crystal  case  theory  remark  shortest Hf–O bond length [Å]  maximum Hf–O bond length [Å]  shortest Hf–F bond length [Å]  maximum Hf–F bond length [Å]  bond distance R(Hf–H) [Å]
fluorinated monoclinic HfO2(-111), with 18.3 F per nm²  surface Hf atom (bonded to 3 O, 4 F and H; 2.1 Å below the adsorbate-free surface's top heavy atom) beside intact adsorbed SiH2(NHtBu)2, coverage 0.76 per nm²  r²SCAN+rVV10  the surface is metastable, as it has a lower form; a bond of the surface opens  1.96  2.26  2.03  2.39  2.08